compound  space group  case  functional  result
BaPdAuBi2  P21/m  197Au Mössbauer parameters  r²SCAN+rVV10  Mössbauer quadrupole splitting of gold 0.28 mm/s; main component Vzz of the EFG tensor at Au 2.42 ×10²¹ V/m²; Au quadrupolar asymmetry parameter ηQ 0.81
Y2PtSi2  C2/m  -  r²SCAN  main component Vzz of the EFG tensor at Pt 21.8 ×10²¹ V/m²; Pt quadrupolar asymmetry parameter ηQ 0.32